r2SCAN meta-GGA gives La2HfPt4Ge3 [P-4m2] a calculated E_gap with SO coupling of 0.00 eV.

r2SCAN meta-GGA predicts that ScW2Mo8 [C2/m] has a calculated E_gap with SO coupling of 0.00 eV.

HSE06 hybrid DFT gives HfTi2N4 [Cmcm] a calculated E_gap with SO coupling of 0.00 eV.

r2SCAN meta-GGA predicts that Sc3SnSe2 [Immm] has a calculated E_gap with SO coupling of 0.00 eV.

r2SCAN meta-GGA gives Hf5Sn3N [P63/mcm] a calculated E_gap with SO coupling of 0.00 eV.

r²SCAN+rVV10 predicts that Ba8Bi5As [I-4] has a calculated E_gap with SO coupling of 0.00 eV.

r²SCAN+U gives MnIrAsO6 [P-31c] a calculated E_gap with SO coupling of 0.00 eV.

HSE06 hybrid DFT predicts that Ba4SbIBr2 [P2/m] has a calculated E_gap with SO coupling of 0.00 eV.

r2SCAN meta-GGA gives Pt6InBi [P4/mmm] a calculated E_gap with SO coupling of 0.00 eV.

r2SCAN meta-GGA predicts that ordered W0.75Mo0.25 [Fm-3m] has a calculated E_gap with SO coupling of 0.00 eV.

HSE06 hybrid DFT predicts that CdSn2As2 [R-3m] has a calculated E_gap with SO coupling of 0.00 eV.

r2SCAN meta-GGA gives ScZr2Ir3 [P4/mmm] a calculated E_gap with SO coupling of 0.00 eV.